| Formula | System | Method | Remark | Result |
|---|---|---|---|---|
| the reaction CH2CCHC(CH2)OH* → CH2CCHC(CH2)O* + H* on Ni/Si-terminated NiSi(010) (axes b < a < c) | - | r²SCAN+rVV10//rev-vdW-DF2 | the same calculation in rev-vdW-DF2 missed its lab check | activation energy from the adsorbed reactant 0.57 eV; transition-state energy relative to the gas-phase reactant -3.42 eV |
| reaction Ir(hfac)(CO)2* → Ir(CO)2* + hfac* on Ir(211) precovered with 2.2 Si per nm² | 1.82 nm² cell, hfac: hexafluoroacetylacetonate | optB88-vdW//rev-vdW-DF2 | the same calculation in rev-vdW-DF2 missed its lab check on clean surfaces' barriers; the barrier may be too high, as the path starts above the reactants' lowest state; the saddle has no imaginary mode on a rigid slab | activation energy from the adsorbed reactant 0.75 eV; transition-state energy relative to the gas-phase reactant -2.65 eV |
| reaction Hf(HN(CH3)2)(N(CH3)2)2(NH2)(Cp)* → Hf(N(CH3)2)2(NH2)(Cp)* + HN(CH3)2* on Hf/N-terminated HfN(100) | - | RPBE//rev-vdW-DF2 | only an estimate, as no saddle converged; the top lies below the separated reactants or products | activation energy from the adsorbed reactant -0.11 eV |
| the reaction Mo((CH3)3CN)2(N(CH3)2)2* → Mo((CH3)3CN)2(CH3NCH2)(N(CH3)2)* + H* on Mo(110) precovered with 4.6 CO per nm² | 1.75 nm² cell | r²SCAN+rVV10//rev-vdW-DF2 | the same calculation in rev-vdW-DF2 missed its lab check on clean surfaces' barriers | activation energy from the adsorbed reactant 0.49 eV; transition-state destabilisation relative to the clean surface, both energies referenced to the gas (positive = less stable) 0.22 eV |
| surface reaction CH2CH_ads → CH2_ads + CH_ads over Rh(100) | - | rev-vdW-DF2 | this method missed its lab check | activation energy from the adsorbed reactant 1.08 eV |
| reaction N2H4* → 2 NH2* on Ru(0001) precovered with 1.3 cod per nm² | 1.59 nm² cell, cod: 1,5-cyclooctadiene | rev-vdW-DF2 | this method missed its lab check on clean surfaces' barriers | activation energy from the adsorbed reactant 0.27 eV; reverse Ea relative to isolated adsorbed products 2.03 eV |
| reaction Cu(cyclo[CCHCHCHCH])(P(CH3)3)* → Cu(P(CH3)3)* + cyclo[CCHCHCHCH]* on Al/Cu-terminated θ-CuAl2(101) | - | r²SCAN+rVV10//rev-vdW-DF2 | the same calculation in rev-vdW-DF2 missed its lab check | activation energy from the adsorbed reactant 0.18 eV |
| RuCl2(CO)2* → RuCl2(CO)* + CO* on Al/Ru-terminated RuAl(110) | - | optB88-vdW//rev-vdW-DF2 | the same calculation in rev-vdW-DF2 missed its lab check; an earlier saddle may be higher | activation energy from the adsorbed reactant 0.26 eV |
| reaction Al(N(CH3)2)3* → Al(N(CH3)2)2* + N(CH3)2* on Al/Ni-terminated NiAl(110) precovered with 3.0 (Cp) per nm² | 1.64 nm² surface supercell | optB88-vdW//rev-vdW-DF2 | the same calculation in rev-vdW-DF2 missed its lab check on clean surfaces' barriers; the layer rearranges into a higher form than its reference, and a lower one may exist | activation energy from the adsorbed reactant 0.68 eV; transition-state energy relative to the gas-phase reactant -0.39 eV |